PBEsol+DMFT predicts that TiRu2PtAl2 (space group Cmmm, no. 65) (remark: doubtful: differences from other cells or methods may come from unequal k-meshes, smearings or other settings) has a quasiparticle mass renormalisation of 1.082.